| Formula | Symmetry | Case | Functional | Remark | Formation enthalpy [eV] |
|---|---|---|---|---|---|
| Rh3Y2Si | #166 | neutral Si vacancy (VSi), pure-element reservoirs, 24-atom supercell | HSE | doubtful: it includes the strain energy of another functional's geometry | 3.79 |
| Sr2CaPt7Si2 | C2/m | neutral Si vacancy, 36-atom cell, from the pure elements | GGA-PBEsol | - | 1.84 |